Calculated properties

| formula | space group | case | measured | functional | remark | result |
|---|---|---|---|---|---|---|
| (001) orthorhombic Ti2Pd3 surface | Cmcm | 6.8 Å thick film | - | DFT (PBEsol) | - | mean NN distance 2.563 Å; slab thickness between the outermost nuclei 4.521 Å; smallest interatomic separation 2.541 Å |
| (001) D1a WNi4 surface | - | 3.6 Å thick film | - | DFT (PBE) | - | surface formation energy 2.6 J/m^2 |
| trigonal SnSi2CGe2 | P3m1 | arsenic on the germanium site (As_Ge) (3-fold site), biaxially strained by -2% in the ordered crystal's own (0001) plane, 1 out of 8 | - | HSEsol | doubtful | total magnetization of the cell 0.000 μ_B; maximum site-projected spin moment 0.001 μ_B |
| In3NPAs | P3m1 | neutral In vacancy (next to 1 As and 3 P), 36-atom cell, from the pure elements | - | MACE-MPA-0 (machine-learned potential) | - | formation energy E_f 2.8 eV |
| Heusler MnNi2Ge | Fm-3m | - | - | DFT (LDA) | - | magnetic moment 1.0 μB per atom |
| Al6P3Sb2As | C2 | (100) surface, 12.3 Å film | - | DFT (PBE) | - | surface formation energy 0.6 J/m^2 |
| orthorhombic Ga2Al2As3P | Fmm2 | - | - | DFT (PBE) | - | energy of mixing ΔE_mix (reference states: GaAlP2 and GaAlAs2, both in space group P-4m2) 3.936 meV/atom |
| TiO2-II | Pbcn | P substituting for O, 1 in 16 | - | DFT (PBEsol) | - | total magnetization of the cell 1 μ_B; maximum site-projected spin moment 0.227 μ_B |
| TiNiSi | F-43m | (110) surface, 3.9 Å film | - | DFT (PBE) | - | electron affinity (EA) 4.0 eV |
| (11-20) hexagonal RbLiO surface | P6_3/mmc | 6.8 Å thick film | - | PBE+D3(BJ) | doubtful: it includes the strain energy of another functional's geometry | surface formation energy 0.7 J/m^2 |
| (001) rock-salt germanium carbide surface | - | 10.8 Å thick film | - | WC | - | workfunction 4.5 eV |
| monoclinic HfSSe | Cm | freestanding sheet, number of layers: 2 | - | HSE06@PBE | - | electron affinity (EA) 4.7 eV |
| SiGe3O8 | P2 | - | - | DFT (r2SCAN) | - | m_e* 0.29 m₀ |
| trigonal In5AlN6 | P3m1 | arsenic on the nitrogen site (As_N) (site 1 of 6), 1 out of 18 | - | DFT (r2SCAN) | - | substitution energy 1.4 eV |
| rhombohedral GaAlO3 | R32 | - | - | MACE-MPA-0+D3(BJ) (machine-learned potential) | - | E_f -2.7 eV per atom |
| (010) MnP-type chromium(III) phosphide surface | - | 7.5 Å thick film | - | DFT (r2SCAN) | doubtful | surface formation energy 2.3 J/m^2 |
| rhombohedral ZnCd3TeSe3 | R3m | - | - | DFT (LDA) | - | E_f -0.5 eV per atom |
| trigonal InGaSe2 | P3m1 | - | - | PET-OMat-S (machine-learned potential) | doubtful: it includes the strain energy of another functional's geometry | E_f -0.5 eV per atom |
| (11-20) rhombohedral Li2ZrMoO6 surface | R-3 | 7.6 Å thick film | - | DFT (LDA) | - | surface formation energy 1.3 J/m^2 |
| RhCo4Ni2 | R3m | (11-20) surface, 3.8 Å film | - | DFT (PBE) | - | magnetic moment 1.4 μB per atom |
| (100) monoclinic tungsten diphosphide surface | - | 7.4 Å thick film | - | PW91 | doubtful: it includes the strain energy of another functional's geometry | surface formation energy 1.6 J/m^2 |
| (311) diamond cubic elemental silicon surface | - | H-terminated 9.8 Å slab | bulk Si (Fd-3m): smallest direct gap = 3.4 eV (300 K) | WC | - | theoretical min. direct gap 1.439 eV |
| monoclinic Ti4N4SO | Cm | carbon on the nitrogen site (C_N) (site 1 of 2), 1 out of 12 | - | DFT (r2SCAN) | - | total magnetization of the cell 1 μ_B; maximum site-projected spin moment 0.373 μ_B |
| monoclinic RbNaTiO3 | C2/c | - | - | LDA+U | doubtful | hole eff. mass (directional harmonic avg.) 2.391 m₀ |